a single Cu adatom on Mo(110) with Al in a quarter of its top layer
functional: PBEsol
remark: the same calculation in r2SCAN+rVV10 missed its lab check on metal adatoms; the added element's arrangement is assumed
Ead, free-atom reference (negative for exothermic adsorption): -3.677 eV

single Cu adatom on a pseudomorphic Cu monolayer on Ru(0001)
functional: RPBE
remark: the same calculation in r2SCAN+rVV10 missed its lab check on metal adatoms; the added element's arrangement is assumed
Ead, free-atom reference (negative for exothermic adsorption): -2.376 eV

Ru monomer on Cu(100) with a quarter of the first-layer atoms replaced by Sb
functional: r²SCAN+rVV10
remark: this method missed its lab check on metal adatoms; the adatom is metastable, as it's lower once it enters or rearranges the surface; the added element's arrangement is assumed
Ead, free-atom reference (negative for exothermic adsorption): -3.519 eV

a single Cu adatom on two layers of pseudomorphic Pd on W(110)
functional: r²SCAN+rVV10
remark: this method missed its lab check on metal adatoms; the added element's arrangement is assumed
Ead, free-atom reference (negative for exothermic adsorption): -3.600 eV

single Ru adatom on a pseudomorphic Ru monolayer on Ta(110)
functional: RPBE
remark: the same calculation in r2SCAN+rVV10 missed its lab check on metal adatoms; the adatom is partly embedded, or the surface buckles under it; the clean slab's structure differs between functionals; the added element's arrangement is assumed
Ead, free-atom reference (negative for exothermic adsorption): -5.441 eV